A manganese dopant on a vanadium site (Mn$_{\mathrm{V}}$) in hexagonal V$_2$Cl$_3$Br$_3$ (space group P$\bar{6}$2m) (1 of 6 replaced) was studied in HSE06+D3(BJ), where its total magnetization of the cell equals 14 Bohr magnetons and its max. atomic spin moment m$_s$ equals 4.403 Bohr magnetons.
A (010) slab of orthorhombic WMo$_2$Ge$_6$ (space group Immm) (16.4 Å thick layer) was studied in LDA, where its work function Φ equals 4.62 eV.
A phosphorus dopant on an oxygen site (P$_{\mathrm{O}}$) (site 1 of 2) in ramsdellite titanium(IV) oxide (space group Pnma) (1 of 16 replaced) was studied in DD-RSH-CAM, where its total magnetization of the cell equals 1 Bohr magnetons and its max. atomic spin moment m$_s$ equals 0.386 Bohr magnetons.
LaCo2Pt3 (space group Cmmm) was studied in r2SCAN, where its bulk modulus B equals 161 GPa.
Within HSE06, a nickel dopant on a platinum site (Ni$_{\mathrm{Pt}}$) (site 3 of 5) in monoclinic Pt$_7$Cu$_5$ (space group C2) (1 of 21 replaced) (remark: doubtful: it includes the strain energy of another functional's geometry) is found to have a substitution energy of 0.39 eV.
In3GaP2As2 (space group Fmm2) was studied in r²SCANh+SOC, where its theoretical largest energy gap near the Fermi level equals 1.077 eV and its theoretical E$_{gap}$ (HOMO-LUMO) equals 1.077 eV.
Within HSE06, orthorhombic ZrSi$_2$C$_3$ (space group Pmm2) is found to have a theoretical largest energy gap near the Fermi level of 0.850 eV and a theoretical E$_{gap}$ (HOMO-LUMO) of 0.850 eV.
V substituting for W (next to 6 Te) in WMoSeTe3 (space group P-6m2) (1 in 6) was studied in rev-vdW-DF2, where its substitution energy equals -0.48 eV.
Y3Ru2Zn (space group P4/mmm) was studied in WC (remark: doubtful: it includes the strain energy of another functional's geometry), where its ΔH$_f$ equals -0.35 eV atom⁻¹.
Within PBEsol, a neutral phosphorus-on-gallium antisite defect (P$_{\mathrm{Ga}}$) (site 5 of 8) in rhombohedral Ga$_8$P$_3$As$_5$ (space group R3m) (relative to the pure elements, supercell of 48 atoms) is found to have a ΔE$_f$ of 2.54 eV.
Within EAM (force field), a (11$\bar{2}$0) slab of rhombohedral elemental ruthenium (space group R$\bar{3}$m) (4.0 Å thick layer) is found to have a surface formation energy of 3.03 J m⁻².
A phosphorus dopant on a selenium site (P$_{\mathrm{Se}}$) (site 1 of 2) in monoclinic NbSe$_2$Br$_2$ (space group C2/m) (1 of 20 replaced) was studied in rVV10, where its substitution energy equals 0.54 eV.